First-principles data

## PdAu<sub>4</sub>In, (100) slab, with a thickness of about 9 Å, orientation given in the ordered crystal's own axes
MGGAC results
work function Φ: 4.89 eV

## Cd<sub>2</sub>ZnSeTe<sub>2</sub> (#156), Cl<sub>Se</sub> center (next to 3 Cd and 1 Zn), site fraction 1/6
HSE06 results
remark: doubtful: a missing or small moment may come from starting with too little spin, or none
net μ<sub>spin</sub> per cell: 0.000 Bohr magnetons
largest local magnetic moment (spin contribution): 0.000 Bohr magnetons

## Ga<sub>6</sub>AlN<sub>7</sub> (#119)
HSE06 results
ΔE<sub>f</sub>: -0.68 eV/atom

## BaZn2AlSn (I4mm), (100) surface, 11.5 Å film
r2SCAN results
work function Φ: 3.51 eV